First-principles data

Within DFT-LDA, Mn2B [No. 140] (under 8 GPa pressure) is found to have a theoretical band gap of 0.00 eV. When Mn2B (phase not stated) at ambient pressure is measured, the band gap is 0 eV (a metal, no gap). Within BEEF-vdW, C3H6NSb [No. 15] (under 3 GPa pressure) is found to have a theoretical band gap of 3.41 eV. SnPb3Se2Te2 [No. 123] (+0.75% uniaxial strain parallel to [110]) was studied in DFT-LDA, where its theoretical band gap equals 0.00 eV. BiLiBa [No. 194] was studied in GLLB-SC, where its theoretical band gap equals 1.51 eV. α-CdP2 was studied in HSE12, where its theoretical band gap equals 2.37 eV. In the lab, CdP2 (phase not stated) shows a band gap of 2.02 eV. Ta2MoSe4Te2 [P3m1] was studied in HSE12s+SOC, where its theoretical band gap equals 0.00 eV. Pt2Mo-type Ni2V (+2.4% (001) biaxial strain) was studied in DFT-LDA, where its theoretical band gap equals 0.00 eV. Within TM, epsilon-TaN [No. 189] (+2% uniaxial strain parallel to [1-100]) is found to have a theoretical band gap of 0.00 eV. When unstrained TaN (ε, hexagonal, P-62m) is measured, the band gap is 0 eV (a metal, no gap). CsCaClBr2 [Cmcm] was studied in PBE0, where its theoretical band gap equals 6.64 eV. Within GGA-PBEsol, Al7PAs2Sb4 [No. 160] (under 4 GPa pressure) is found to have a theoretical band gap of 0.40 eV. InSbSe2Te [P3m1] was studied in HSE12, where its theoretical band gap equals 0.62 eV. ZnGaAlSe3Te [P1] was studied in DD-r²SCANH, where its theoretical band gap equals 2.74 eV. Within HSE, GaIn2Sb3 [No. 15] is found to have a theoretical band gap of 0.00 eV. Pt3TaSe8 [No. 12] (under 6 GPa pressure) was studied in rVV10, where its theoretical band gap equals 0.00 eV. Within GGA-PBEsol, Ni2FeTi [No. 139] is found to have a theoretical band gap of 0.00 eV. orthorhombic PbCsBr3 (-2.4% uniaxial strain parallel to [010]) was studied in HSE, where its theoretical band gap equals 3.87 eV.